{"formula": "gaseous SnCl3(acac)⁻", "case": "doublet, anion of: (acetylacetonato)trichlorotin", "xc": "ωB97X-D3(BJ)", "minimum bond angle θ(Cl–Sn–O) [°]": 83, "largest Cl–Sn–O bond angle [°]": 169, "bond angle ∠(O–Sn–O) [°]": 81}
{"formula": "Si1 Zr1", "sg": "No. 63", "case": "native Zr interstitial", "xc": "DFT (r2SCAN)", "remark": "this method missed its lab check on diffusion in compounds; its lowest form is Zr on Si's site plus Si interstitial; a lower path may exist", "activation energy for migration along [100] [eV]": 1.43, "diffusion activation energy Q along the a axis, defect formation plus migration, stoichiometric composition at 300 °C [eV]": 9.62, "diffusion barrier along [100] with the lowest metastable state along the pathway as the energy zero [eV]": 0.52, "migration energy Em (∥ b) [eV]": 1.57, "total diffusion barrier along the b axis including defect formation, at stoichiometry and 300 °C [eV]": 9.75, "migration energy along b, referenced to the lowest-energy metastable state on the migration path [eV]": 0.65}
{"formula": "In-Ga-Zn oxide (amorphous, 1:1:4 metal atomic ratio)", "case": "Zn atom (bonded to 5 O; 3.63 Å from the defect) at an O vacancy (charge +2; the missing O was bonded to 2 In, 1 Ga and 1 Zn; nearest metals In at 1.9 Å, Zn at 2.0 Å, Ga at 2.4 Å, In at 2.6 Å and Zn at 3.2 Å)", "xc": "LAK on r2SCAN geometries", "remark": "such values missed their lab check; a learned potential made the glass", "nuclear quadrupole coupling constant C_Q of ⁶⁷Zn [MHz]": 23.2}
{"formula": "the product complex of the gas-phase abstraction MoOCl3 + H → MoOCl2 + HCl", "case": "triplet", "xc": "ωB97M-V//ωB97X-D3(BJ)", "remark": "not checked against measurements", "298 K enthalpy referenced to the isolated reactants [kJ mol⁻¹]": -142.1}